First-principles data

gaseous TaO(OMe)⁺, doublet, cation of: methoxooxotantalum by ωB97X-D3(BJ) → shortest central atom–ligand distance d(Ta–O) 1.678 Å, max. central atom-ligand distance d(Ta-O) 1.799 Å, oxygen–tantalum–oxygen angle 104 degrees